{"compound": "hydroxylated monoclinic HfO2(-111), with 2.3 terminal OH and 2.3 bridging OH per nm²", "system": "surface O atom (bonded to 3 Hf, and to Al of the adsorbate; 1.6 Å below the adsorbate-free surface's top heavy atom) beside the adsorbed product of the step O-H* + O-AlMe(OiPr)* → (O)2Al(OiPr)* + CH4 (earlier: AlMe2(OiPr) monomer binds at O-H and loses Me as CH4), coverage 0.76 per nm²", "method": "r2SCAN+rVV10", "remark": "the product may have lower forms", "min. O-Hf bond distance [Å]": 2.17, "maximum O–Hf bond length [Å]": 2.21, "distance from surface O to the bonded Al atom of the adsorbate [Å]": 1.90}